ScLiAg$_2$Cl$_6$ (Fm-3m, no. 225) (at a pressure of 1.5 GPa) was studied in hybrid DFT (HSE06), where its computed energy gap equals 3.09 eV.
Within PBE+D3(BJ), CuInF4 (C2/m) (-0.8% biaxial strain in the (001) plane) (remark: doubtful) is found to have a lowest zone-centre optic mode frequency (negative when imaginary) of -45.48 cm⁻¹.
Within PET-OMAD-S (machine-learned potential), willemite-II Si$_3$N$_4$ (uniaxial strain ε = +1.5% along [001]) is found to have a strain energy E$_s$ of 1.468 meV per atom and a uniaxial normal stress (compression negative) of 3.324 GPa.
Within PBE+D3(BJ), W2MoVS8 (Pmm2) (+2% uniaxial strain along [001], other dimensions held) is found to have a DOS near E$_F$ (about ±0.4 eV) of 0.240 states/eV per atom, a strain energy E$_s$ of 4.458 meV per atom and a uniaxial normal stress (compression negative) of 4.374 GPa.